{"compound": "HfCuGaAl", "space_group": "Pmmm", "method": "SCAN", "remark": "doubtful: it includes the strain energy of another functional's geometry", "formation energy per atom [eV atom⁻¹]": -0.4}
{"compound": "WPt2", "space_group": "Immm", "method": "HSE06", "theoretical energy band gap [eV]": 0.0}
{"compound": "ZrWGe2Si2", "space_group": "C2/m", "method": "HSE06", "average DOS within approximately ±0.2 eV of the Fermi level [states/eV per atom]": 0.240}
{"compound": "LiCuIn2Te4", "space_group": "I-42m", "method": "r2SCAN", "V/N [A^3/atom]": 32}
{"compound": "InAl4N5", "space_group": "R-3m", "system": "-1.6% biaxial strain in the (0001) plane", "method": "r2SCAN", "V/N [A^3/atom]": 9}
{"compound": "LaAgZn2", "space_group": "#225", "method": "r2SCAN", "ρ [g/cm3]": 7.580, "mean nearest-neighbor separation [Å]": 2.995, "a-axis lattice constant [Å]": 6.916, "mean distance between the lanthanum site and the 8 closest atoms [Å]": 2.995}
{"compound": "CuSnSb", "space_group": "#31", "method": "r2SCAN+rVV10", "average DOS within approximately ±0.2 eV of the Fermi level [states/eV per atom]": 0.377}
{"compound": "Na2Ge2O5", "space_group": "C2/m", "method": "r2SCAN", "lowest optical phonon frequency at Γ (imaginary shown as negative) [1/cm]": -122.6, "average high-frequency dielectric constant": 2.958, "direction-averaged n(0)": 1.720}
{"compound": "CuPbAsO4", "space_group": "P-1", "system": "+1.5% biaxial strain in the (001) plane", "method": "DD-r2SCANH", "theoretical lowest direct band-gap energy E_dir [eV]": 4.202}
{"compound": "HfZrTa2Ge2", "space_group": "#107", "method": "PET-MAD-S 1.6 (machine-learned potential)", "formation energy per atom [eV atom⁻¹]": -0.7}
{"compound": "Zr2N", "space_group": "#58", "method": "PBEsol", "electron-phonon coupling parameter": 0.364, "electron mean free path at 300 K [nm]": 7.141}
{"compound": "Cd2HgSeTe2", "space_group": "#8", "method": "HSE06", "theoretical energy band gap [eV]": 0.9}
{"compound": "SnPbTe2", "space_group": "#123", "method": "HSE06", "theoretical energy band gap [eV]": 0.3}
{"compound": "Ca8N2P2TeSe", "space_group": "Amm2", "method": "r2SCAN", "remark": "without LO-TO splitting", "top zone-centre optical mode [1/cm]": 517}
{"compound": "Ca2Au2AsP", "space_group": "#156", "method": "PET-MAD-S 1.6 (machine-learned potential)", "remark": "doubtful", "lowest optical phonon frequency at Γ (imaginary shown as negative) [1/cm]": 37.17}
{"compound": "NbB2", "space_group": "#59", "method": "PBEsol+DMFT", "largest local d moment surviving at long times in the paramagnet [μ_B]": 0.133, "maximum equal-time d-shell moment [μ_B]": 1.681, "quasiparticle mass renormalization": 1.084}
{"compound": "Mg2ZnC3N6", "space_group": "C2/m", "system": "at 8 GPa", "method": "PBEsol", "V/N [A^3/atom]": 10}
{"compound": "AgCu7", "space_group": "#123", "method": "OFR2", "average DOS within approximately ±0.2 eV of the Fermi level [states/eV per atom]": 0.295}
{"compound": "ordered Mg0.2Cd0.8Te", "space_group": "#119", "system": "-3% biaxial strain in the (001) plane", "method": "r2SCANh", "theoretical lowest direct band-gap energy E_dir [eV]": 1.952, "energy relative to the unstrained structure [meV atom⁻¹]": 8.491, "average in-plane normal stress (+ tensile, − compressive) [GPa]": -1.338}
{"compound": "Li5CuO2Te", "space_group": "#123", "method": "G0W0+BSE", "binding energy E_bind of the lowest momentum-direct exciton [eV]": 0.696}
{"compound": "Sc2TiPtN", "space_group": "#123", "method": "HSE06", "remark": "doubtful: it includes the strain energy of another functional's geometry", "formation energy per atom [eV atom⁻¹]": -1.4}
{"compound": "HfZrCoNi", "space_group": "#38", "system": "+1% biaxial strain in the (001) plane", "method": "r2SCAN+rVV10", "V/N [A^3/atom]": 16}
{"compound": "ordered Mg0.5Hg0.5S", "space_group": "#8", "method": "LDA", "V/N [A^3/atom]": 23}
{"compound": "Cu2CdSnSeTe3", "space_group": "#8", "system": "-3% uniaxial strain along [010]", "method": "r2SCAN", "longest Se bond length in the first coordination shell [Å]": 2.675, "mean transverse normal strain [%]": 0.921}
{"compound": "ordered Sn0.5Ge2.5Pb", "space_group": "#35", "method": "HSE03", "V/N [A^3/atom]": 29}
{"compound": "Sn2Hg2ZnS5", "space_group": "#160", "method": "PBEsol", "formation energy per atom [eV atom⁻¹]": -0.3}
{"compound": "P2Se3", "space_group": "#164", "system": "on the lattice of As2Se3", "method": "rVV10", "lowest optical phonon frequency at Γ (imaginary shown as negative) [1/cm]": -145.1}
{"compound": "Cs2MgTiTe4", "space_group": "#121", "method": "r2SCAN", "remark": "without LO-TO splitting", "top zone-centre optical mode [1/cm]": 291}
{"compound": "Ru2NiAl3", "space_group": "P4/mmm", "method": "SevenNet-l3i5 (machine-learned potential)", "V/N [A^3/atom]": 13}
{"compound": "Ag5Cu3", "space_group": "#123", "method": "r2SCAN", "ρ(300 K) [μΩ-cm]": 3}
{"compound": "Sc3Pd2Pt", "space_group": "#123", "method": "r2SCAN", "ρ [g/cm3]": 8.435, "mean nearest-neighbor separation [Å]": 2.845, "a-axis lattice constant [Å]": 3.279, "lattice parameter c [Å]": 9.939, "mean distance between the platinum site and the 8 closest atoms [Å]": 2.837}
{"compound": "AgCu2PS4", "space_group": "#31", "system": "+1.6% biaxial strain in the (001) plane", "method": "PET-OMat-S (machine-learned potential)", "energy relative to the unstrained structure [meV atom⁻¹]": 3.639, "average in-plane normal stress (+ tensile, − compressive) [GPa]": 1.908}